## 4H-SiC [P6_3mc, #186], C_{Si}–Mg_{Si} center, 4H polytype, charge 0, spin 1, on the hexagonal site of Si and the quasi-cubic site of Si, about C1 symmetry, nucleus: Si with 4 C at 1.85 to 1.88 Å, 1.85 Å from the atom with the most spin
hybrid DFT (HSE06) results
remark: the ground state is unsure
net spin on the atom (in its Voronoi cell): 0.015 electrons
net s spin on the atom (in its PAW sphere): -0.006 electrons
net p spin on the atom (in its PAW sphere): -0.015 electrons
net d spin on the atom (in its PAW sphere): 0.022 electrons

## monoclinic HfO2 [P21/c], Ir on Hf's site, charge +2, spin 3/2, about C1 symmetry, nucleus: Ir with 6 O at 1.86 to 2.01 Å, part of the defect and with the most spin
DD-PBE0 on HSE06 geometries results
remark: the ground state is unsure
net spin on the atom (in its Voronoi cell): 1.625 electrons